{"formula": "AlH(CH3) adsorbed on the Cl-precovered (7.5 nm⁻²), Al/Ni-terminated NiAl(110) surface", "case": "supercell area of 0.94 nm²", "xc": "rev-vdW-DF2", "nearest surface Ni distance from adsorbate Al [Å]": 2.45, "nearest-neighbor distance from adsorbate Al to surface Al [Å]": 2.80, "nearest surface Ni distance from adsorbate H [Å]": 1.56, "Al–C bond length in the adsorbate [Å]": 1.95, "C–H bond length in the adsorbate [Å]": 1.10, "Al–H bond length in the adsorbate [Å]": 1.93}
{"formula": "clean Mo(110)", "case": "triethylaluminium adsorbed on a full inhibitor layer of butanethiol (bound by BuSH → C4H9S* + ½ H2; 5.9 per nm²), surface cell area 1.54 nm²", "xc": "optB88-vdW//r2SCAN+rVV10", "remark": "not checked against measurements", "adsorption energy of the intact molecule, negative when bound [eV]": -0.72}
{"formula": "amorphous InGaZnO4", "case": "O atom (bonded to 1 In, 1 Ga and 1 Zn; 3.24 Å from the defect) at an O vacancy holding one H (charge -1; as H on metal; the missing O was bonded to 2 Ga and 1 Zn; nearest metals Ga at 1.9 Å, Zn at 2.5 Å, Ga at 2.9 Å, Ga at 3.1 Å and In at 3.6 Å)", "xc": "r²SCAN", "remark": "not checked against measurements; a learned potential made the glass; metals trap two of the electrons, and in HSE06 such forms are almost never as stable as charge +1; includes a lasting rearrangement of the glass; without the cell's charged background, about 0.2 eV higher per unit of positive charge; with the core hole its sign may differ", "initial-state O 1s core-level shift (CLS) from the mean O binding energy in the defect-free film [eV]": 0.17, "initial-state chemical shift of the O 1s XPS binding energy from the same atom's defect-free value [eV]": -0.04}
{"formula": "gas-phase reaction WF5Br → WF5 + Br", "xc": "CCSD(T)//PBE0-D3(BJ)", "enthalpy of bond dissociation at 298 K [kJ/mol]": 247.6}